{"formula": "isolated Rh adatom on the bare InP(110) surface", "xc": "r²SCAN+rVV10", "remark": "it lies within the top layers, so is no ordinary adatom", "d_min(adatom–P) at the lowest-energy adsorption site [Å]": 2.43, "height above the topmost atom of the clean surface at the most stable adsorption site [Å]": -0.52, "Bader charge at the lowest-energy site [e]": -0.20, "magnitude of the adatom's Hirshfeld magnetic moment (spin only) at the lowest-energy site [Bohr magnetons]": 0.50}